Simulation summary

* boron subarsenide (B6As): the study of doping limits (r2SCAN, against HSE06's band edges) n-type doping limit below the conduction band minimum 0.148 eV, Fermi-level limit for hole doping, measured upward from the top of the valence band -0.86 eV